First-principles data

Q: What does PBEsol give for Mg2PbHg2Te5 (space group R3m)?
A: The formation energy per atom is -0.39 eV per atom.

Q: What does MACE-MPA-0 (machine-learned potential) give for Co4As4Te3Se (space group R3)?
A: The formation energy per atom is -0.21 eV per atom.

Q: What does r²SCAN give for V3Rh3Co2 (space group Immm) (remark: doubtful: it includes the strain energy of another functional's geometry)?
A: The formation energy per atom is -0.24 eV per atom.

Q: What does vdW-DF2 give for Ni2Cu5 (space group C2/c) (remark: doubtful: it includes the strain energy of another functional's geometry)?
A: The formation energy per atom is 0.11 eV per atom.

Q: What does PBEsol give for Sc5SnS4 (space group I4/m)?
A: The formation energy per atom is -1.66 eV per atom.

Q: What does MACE-MPA-0 (machine-learned potential) give for PbCaSn2O6 (space group P4/mmm)?
A: The formation energy per atom is -1.87 eV per atom.

Task: estimate the HSE06 result for Sn2HfGeO6 (space group R3) (remark: doubtful: it includes the strain energy of another functional's geometry).
Answer: formation energy per atom -2.09 eV per atom

Task: estimate the r²SCAN result for RbInTe (space group Cmcm).
Answer: formation energy per atom -0.84 eV per atom